Simulation summary

According to PBEsol ΔSCF on r2SCAN+rVV10 geometries, a surface Ge atom (bonded to 3 Ge, and to O of the adsorbate; level with the adsorbate-free surface's top heavy atom) beside reacted atomic O (turned into OH (with H from the slab, on Ge)) on dimerized Ge(100) (2×1) with a monolayer of H, one on each dimer atom (coverage 0.78 × 10¹⁴ cm⁻²) (remark: a 3p hole stands in for the 3d one; other products may be lower) has a BE(Ge 3d5/2) relative to E_vac of the surface prior to adsorption (single-line experimental calibration) of 34.17 eV and a Ge 3d5/2 binding energy shift relative to the substrate peak of 0.47 eV.
According to PBE0-D3(BJ)//ωB97X-D3(BJ), the reactant complex of the gas-phase ligand exchange Al(C2H5)2(CH3) + Zn(C2H5)2 → Al(C2H5)3 + Zn(C2H5)(CH3) (singlet) (remark: not checked against measurements) has an enthalpy relative to the separated reactants at 298 K of -47.8 kJ mol⁻¹.
According to r2SCAN+rVV10 with HSE06 band edges, a Mo interstitial defect in zincblende CdTe (space group F-43m) (dopant-favourable growth limit, μ_Mo − μ_Mo(elemental) = 0 eV) (remark: a lower state may be missing; an unsure finite-size correction; not checked against measurements) has an energy of formation for net charge +3 with the electron chemical potential at the VBM of 1.74 eV.
At the rev-vdW-DF2 level, atomic Si adsorbed on ferromagnetic Ni(111) (2.1 Si/nm², most stable site) shows a h_Si above the clean-surface top atomic plane of 1.69 Å, a r(Si–nearest Ni) of 2.22 Å, an AIM atomic charge q_Si of 0.57 e and a Δm of the slab of -1.4 Bohr magnetons.
According to harmonic transition-state theory on r2SCAN+rVV10//rev-vdW-DF2, the reaction Ru(acac)2* → Ru(acac)* + acac* on Al-terminated RuAl(100) precovered with 7.4 Al per nm² (1.61 nm² cell, acac: acetylacetonate) (remark: the same calculation in rev-vdW-DF2 missed its lab check on clean surfaces' barriers) has a log10 kf(200 °C) in s⁻¹ of 9.1, a log10 kf(300 °C) in s⁻¹ of 10.0 and a log10 kf(400 °C) in s⁻¹ of 10.6.
At the B3LYP-D4/C-PCM with no outer waters level, the [VO2(C2H4O2)2(H2O)2]⁺ cation in water (distorted octahedral, singlet, ligand bound by 2 carboxyl O, protonated at carboxyl O ×2; ligand, in any protonation state: acetate) shows an O–H distance for the bond involving the most positive hydrogen atom of 0.973 Å, a zero-point vibrational energy (ZPVE) of 480.8 kJ mol⁻¹ and a CN of V of 6.
At the r2SCAN + T-matrix and Boltzmann transport level, a La-for-C substitution in 4H-SiC (space group P63mc) (4H polytype, hexagonal C site, charge state +3, La relaxed off-center, free-carrier scattering neglected, defect concentration 1×10²⁰ cm⁻³, RTA at 300 K) (remark: this method missed its lab check on dopants that give free carriers; the defect's scattering is probably a little low) shows a phonon frequency at 50% cumulative lattice thermal conductivity of 2.1 THz and a phonon mean free path at 50% cumulative thermal conductivity of 820 nm.
At the r2SCAN level, Cl on O's site in amorphous In-Ga-Zn oxide (In:Ga:Zn = 1:1:4) (at an O site originally bonded to Ga at 1.82 Å, Zn at 1.90 Å, Zn at 1.94 Å) (remark: a learned potential made the glass; not checked against measurements; one site in one model) shows a Fermi level, counted upwards from the conduction band minimum, at which the ion takes two electrons and parts into a neutral O vacancy and a distant ion (charge +1) of 0.74 eV.